Calculated properties

Formula  Space group  Case  Functional  Remark  Result
thermal ALD of TiSi2 on Si/Ti-terminated C54-TiSi2(131) (axes a < b < c) from Ti(N(CH3)2)2Cl2, then SiH2Cl2  -  doses: 10 Pa for 2 s then 100 Pa for 10 s, with 5 s purges  a mean-field microkinetic model on r2SCAN+rVV10//rev-vdW-DF2 (worse than guessing on published processes)  this model missed its lab check; growth from the precursor alone may be false; the model has no sink for the precursor's carbon, so any that stays limits growth; some by-products' volatility is assumed; saturation is unsure, as dense layers rebuild the surface; no growth of TiSi2, with solid SiC favoured; that may be false, as this functional puts deposition too far uphill  net Si growth per cycle (100 °C) 0.00 atoms/nm²; net Ti growth per cycle (100 °C) 0.00 atoms/nm²; net Si growth per cycle (300 °C) 0.00 atoms/nm²; net Ti growth per cycle (300 °C) 0.00 atoms/nm²
hydroxylated monoclinic HfO2(001) surface (7.6 bridging OH/nm²)  -  surface O atom (bonded to H and 2 Hf, and to Sn of the adsorbate; 0.3 Å above the adsorbate-free surface's top heavy atom) beside reacted Sn(NMe2)4 (turned into C8H25N4Sn (with H from the slab, on Hf and O)), θ = 0.95 nm⁻²  PBEsol ΔSCF on r2SCAN+rVV10 geometries  its lab check passed, but had no case like this; other products may be lower  core-level O 1s binding energy (from the vacuum level of the adsorbate-free surface, calibrated to one measured line) 536.61 eV; core-level O 1s binding-energy shift (relative to the substrate's own line) 1.21 eV
clean Ru(10-10) surface after uptake of 13.1 Br atoms/nm²  -  0.92 nm² supercell  r2SCAN+rVV10  a rebuilt layer, which a real surface needn't reach; r2SCAN+rVV10's magnetism here may be an artefact  mean Bader charge (added Br bonded to 3 Ru) -0.27 e; mean Br-Ru bond length (added Br bonded to 3 Ru) 2.559 Å
zinc-blende InP  No. 216  As at the In position (As(In)), charge +1, spin 1/2, about Td symmetry, nucleus: P with 4 In at 2.56 to 2.57 Å, 4.23 Å from the atom with the most spin, mean of 12 alike  DFT-HSE06  -  net spin on the atom (in its Voronoi cell) 0.011 electrons; net s spin on the atom (in its PAW sphere) 0.001 electrons; net p spin on the atom (in its PAW sphere) 0.005 electrons
bare AlN(10-10)  -  surface Al atom (bonded to 3 N, and to Co of the adsorbate; 0.1 Å above the adsorbate-free surface's top heavy atom) beside reacted dicobalt hexacarbonyl tert-butylacetylene (rearranged), coverage 0.59 per nm²  PBEsol ΔSCF on r2SCAN+rVV10 geometries  its lab check passed, but had no case like this; other products may be lower  core-level Al 2p3/2 binding-energy shift (relative to the substrate's own line) 0.99 eV
β-Si3N4  -  P-Ge pair (P(Si)–Ge(Si)), net magnetization 0 μB (q = +1), 1 μB (q = 0)  DFT-HSE06  one charge is never the lowest (negative U); such values missed their lab check  emission width at 0 K (hole capture at charge 0) 0.68 eV
indium zinc oxide (amorphous, 2 In per 1 Zn)  -  O atom (neighbours Zn at 2.04 Å (which has 4 O), In at 2.15 Å (6 O), In at 2.17 Å (5 O), In at 2.42 Å (6 O); 3.99 Å from the defect) at an O vacancy holding one H (charge +1; as H on metal; the missing O was bonded to 3 In; nearest metals In at 2.1 Å, In at 2.2 Å, In at 2.5 Å, Zn at 3.1 Å and Zn at 3.1 Å)  HSE06 ΔSCF on r2SCAN geometries  not checked against measurements; a learned potential made the glass; without the cell's charged background, about 0.2 eV higher per unit of positive charge  core-level O 1s binding-energy shift (relative to its element's mean in the defect-free film) 0.62 eV
transition structure for IrH(CH2CHCH2)(OH)(CO)2 formation from Ir(CH2CHCH2)(CO)2 and H2O by gas-phase oxidative addition  -  on the singlet surface  ωB97X-D3(BJ)  -  magnitude of the imaginary frequency 1280 cm-1; total Hirshfeld charge on the first reactant's atoms 0.11 e